{"compound": "AgAl₂Se₃I", "space_group": "No. 8", "method": "r2SCAN+D4", "hole effective mass (harmonic mean over directions) [mₑ]": 1.078}
{"compound": "CaMgSeS", "space_group": "No. 38", "method": "r²SCAN", "lowest q = 0 optical phonon frequency ν_opt (minus sign if imaginary) [cm⁻¹]": -112.2}
{"compound": "Mg₂SiTe₄", "space_group": "No. 121", "method": "GAM", "remark": "doubtful", "hole effective mass (harmonic mean over directions) [mₑ]": 1.084}
{"compound": "beta-indium monoselenide", "space_group": "No. 194", "system": "uniaxial strain ∥ [112̄0]: -0.5%", "method": "r2SCAN+D4", "energy relative to the unstrained structure [meV atom⁻¹]": 0.144, "uniaxial stress σ (positive in tension) [GPa]": -0.309}
{"compound": "ordered SnS₀.₅Se₁.₂₅Te₀.₂₅", "space_group": "No. 156", "method": "r2SCAN+rVV10", "lattice parameter along the a axis [angstrom]": 3.812, "lattice parameter c [angstrom]": 25.02, "ρ [g/cm^3]": 5.598, "average nearest-neighbor distance [angstrom]": 2.696}
{"compound": "V₂Al", "space_group": "No. 63", "system": "P = 6 GPa", "method": "r²SCAN", "average volume per atom [Å³ per atom]": 13.4}
{"compound": "Cd₂ZnF₆", "space_group": "No. 164", "method": "r²SCAN", "ΔHf [eV atom⁻¹]": -2.37}
{"compound": "CuAlF₄", "space_group": "No. 82", "method": "GGA-PBEsol", "ρ [g/cm^3]": 2.230, "average nearest-neighbor distance [angstrom]": 1.753, "lattice parameter along the a axis [angstrom]": 5.048, "lattice parameter c [angstrom]": 9.731, "average F-site bond length (2 nearest neighbors) [angstrom]": 1.877}
{"compound": "IrAl₃", "space_group": "No. 164", "method": "HSE06", "average DOS within approximately ±0.2 eV of the Fermi level [states/eV per atom]": 0.359}
{"compound": "RaMgPH", "space_group": "P3m1", "method": "PET-MAD-S 1.6+D3(BJ) (machine-learned potential)", "lowest q = 0 optical phonon frequency ν_opt (minus sign if imaginary) [cm⁻¹]": 107.7}
{"compound": "K₂NbAsO₆", "space_group": "No. 225", "method": "PET-OMAD-S (machine-learned potential)", "average volume per atom [Å³ per atom]": 11.6}
{"compound": "Ti₂Nb₂C₃", "space_group": "No. 139", "method": "MS-B86bl", "remark": "doubtful: it includes the strain energy of another functional's geometry", "ΔHf [eV atom⁻¹]": -0.69}